{"formula": "a-InGaZnO (In:Ga:Zn = 1:1:4) with one O atom replaced by F", "case": "at an O site originally bonded to Ga at 1.82 Å, Zn at 1.89 Å, Zn at 1.92 Å", "xc": "HISS", "remark": "a learned potential made the glass; not checked against measurements; one site in one model", "Fermi level, counted upwards from the conduction band minimum, at which the ion takes two electrons and parts into a neutral O vacancy and a distant ion (charge +1) [eV]": 0.22}